{"formula": "the gas-phase reaction BCl2(OMe) → BHCl2 + HCHO", "xc": "PBE0-D3(BJ)", "remark": "not checked against measurements", "HTS − H_reactants at 298 K, single step [kJ mol⁻¹]": 274.7, "entropy change from reactants to transition state at 298 K and 1 bar, one step [J/(mol K)]": -6}
{"formula": "gas-phase reaction As(OtBu)3 + H2O → As(OH)(OtBu)2 + tBuOH", "xc": "r2SCAN-D4//PBE0-D3(BJ)", "remark": "not checked against measurements", "298 K reaction enthalpy [kJ mol⁻¹]": -4.6}
{"formula": "the reaction AlCl* → Al* + Cl* on W(110)", "xc": "optB88-vdW//rev-vdW-DF2", "remark": "this method puts whole depositions too far uphill", "reaction energy for separately adsorbed reactants and products [eV]": -0.08}
{"formula": "4H-SiC", "case": "phosphorus-hydrogen pair (P_{Si}–H_{i}), at the h site of Si, total magnetic moment 1 μ_B for q = +1 and 0 μ_B for q = 0, metastable configuration for q = 0", "xc": "HISS", "remark": "one charge is never the lowest (negative U); this method missed its lab check", "(+/0) level relative to the valence band maximum [eV]": 1.71, "(+/0) level's depth below the conduction band minimum [eV]": 1.97}
{"formula": "one Sb atom on a perfect GaSe monolayer without a substrate", "case": "at the site where it adsorbs", "xc": "r2SCAN+rVV10", "remark": "this method missed its lab check", "absolute out-of-plane displacement from the sheet mid-plane [angstrom]": 5.45}
{"formula": "hydroxylated alpha-Al2O3 (0001) carrying 15.3 × 10¹⁴ bridging OH/cm²", "case": "band of the Mo-F stretch of F bonded to Mo (mixed with the bend of OH bonded to two Al; the higher in wavenumber of 2 such; one mode per cell) at the reacting site before the step O-H* + O-MoF5* → (O)2MoF4* + HF (earlier: MoF6 binds at O-H and loses F as HF), cell covering 1.4 square nanometres", "xc": "PBEsol", "remark": "not checked against measurements; rough, from few k-points", "integrated IR absorption intensity per cell, summed over both in-plane polarisations [km/mol]": 67}
{"formula": "Ta(NH3)I5* → Ta(NH2)I5* + H* on the N-terminated ε-TaN(10-11) surface", "xc": "rev-vdW-DF2", "remark": "this method missed its lab check; further bonds break past the saddle", "forward barrier Ea,fwd, referenced to the adsorbed reactant [eV]": 0.25}
{"formula": "hydroxylated monoclinic ZrO2(-111), with 4.5 bridging OH per nm²", "case": "O atom (bonded to H and C, and to Zr of the surface; donating an H bond to O) of intact adsorbed acetylacetone (enol), coverage 0.75 per nm²", "xc": "HSE06 ΔSCF on r2SCAN+rVV10 geometries", "remark": "not checked against measurements; at best metastable, as a reacted form is lower; a bond of the surface opens", "core-level O 1s binding-energy shift (relative to O bonded to H and C in gaseous Hacac) [eV]": -1.00}
{"formula": "bimolecular surface reaction of MoOCl4 and SiH3 adsorbates to MoOCl3 and SiH3Cl adsorbates on the (321) face of molybdenum", "xc": "RPBE//rev-vdW-DF2", "remark": "this method puts whole depositions too far uphill", "reaction energy for separately adsorbed reactants and products [eV]": 0.10}
{"formula": "an isolated pair of neutral B and Te atoms", "case": "lowest electronic state found, classical scattering by the repulsive part of the potential, by centre-of-mass energy", "xc": "scalar-relativistic ωB97M-V", "remark": "not checked against measurements", "σMT(E = 100 eV) [Å²]": 2.81, "σMT(E = 300 eV) [Å²]": 1.54, "σMT(E = 1000 eV) [Å²]": 0.709, "σMT(E = 3000 eV) [Å²]": 0.298}
{"formula": "K2Cu5Te5", "sg": "Cmcm", "case": "r2SCAN structure, axes a < b < c", "xc": "r2SCAN with spin–orbit coupling + Boltzmann transport with a constant mean free path", "remark": "the same calculation in r2SCAN missed its lab check; without dispersion, so weakly bound layers or chains may lie too far apart; a component's sign depends on the scattering that is assumed; may not be converged; so anisotropic that a polycrystal's value can lie far from the mean; numerically unsure, as it hardly conducts in one direction", "295 K ordinary Hall coeff. (low field, B along a, − for electrons, + for holes) [×10⁻¹⁰ m³/C]": -540, "ordinary low-field Hall coefficient RH for B ∥ b at 295 K (negative for electrons) [×10⁻¹⁰ m³/C]": 31.2, "low-field ordinary Hall coefficient RH at 295 K for B ∥ c [×10⁻¹⁰ m³/C]": 16.5, "directionally averaged low-field Hall coefficient R0 at T = 295 K [×10⁻¹⁰ m³/C]": -164}
{"formula": "HfF4(100)", "case": "reaction Hf* + 4 F* + 3 HNMe2(g) → Hf vacancy + HfF(NMe2)3(g) + 3 HF(g) at a top Hf atom (originally bonded to 6 F), 1.52 nm² cell", "xc": "RPBE//r2SCAN+rVV10", "remark": "r2SCAN+rVV10 missed its lab check on which materials etch", "overall reaction energy, normalized per atom removed [eV]": 4.56}
{"formula": "amorphous In-Ga-Zn-O (In:Ga:Zn = 10:1:1)", "case": "In atom (neighbours O at 2.01, 2.04, 2.11, 2.37 and 2.40 Å; nearest metal In at 3.06 Å; 2.48 Å from the defect) at an O vacancy (charge +2; the missing O was bonded to 3 In; nearest metals In at 2.3 Å, In at 2.5 Å, In at 3.0 Å, In at 3.2 Å and In at 3.5 Å)", "xc": "r2SCAN ΔSCF", "remark": "not checked against measurements; a learned potential made the glass; without the cell's charged background, about 0.2 eV higher per unit of positive charge", "indium 3d core-level binding energy minus its mean value in the film without defects [eV]": 0.60}
{"formula": "amorphous In-Ga-Zn-O (In:Ga:Zn = 2:1:2)", "case": "Zn atom (bonded to 5 O; 3.54 Å from the defect) at interstitial H (charge +1; as a hydroxyl; nearest metals Ga at 2.3 Å, Ga at 2.5 Å, Zn at 2.7 Å, Ga at 3.3 Å and In at 3.3 Å)", "xc": "HSE06 on r2SCAN geometries", "remark": "such values missed their lab check; a learned potential made the glass; includes a lasting rearrangement of the glass", "C_Q(⁶⁷Zn) [MHz]": -25.6}
{"formula": "inward diffusion of C at the Al-terminated θ-CuAl2(001) surface", "case": "1.4 C atoms/nm², from its most stable site up to 2.15 Å deep to that 2.15 to 4.3 Å deep", "xc": "RPBE + harmonic transition-state theory on rescaled rev-vdW-DF2 geometries and vibrations", "remark": "not checked against measurements", "common logarithm of the first-order rate constant (s⁻¹) at 200 °C": 8.4, "common logarithm of the first-order rate constant (s⁻¹) at 300 °C": 9.2, "common logarithm of the first-order rate constant (s⁻¹) at 400 °C": 9.8}
{"formula": "InF3 (01-12) surface", "case": "top In atom (originally bonded to 6 F) carrying 3 Me2amd (the surface has 3 F fewer; Me2amd = N,N'-dimethylacetamidinate), simulation cell with a 1.17 nm² cross-section parallel to the surface", "xc": "r2SCAN+rVV10", "remark": "a state may be metastable; crowded by its periodic images", "QTAIM charge of the In atom [e]": 1.91, "overall QTAIM (Bader) charge of the ligands [e]": -1.36, "outward atomic displacement of In [angstrom]": 1.94, "minimum bond length of the In atom to the surface [angstrom]": 2.12, "no. of In-surface bonds left": 2}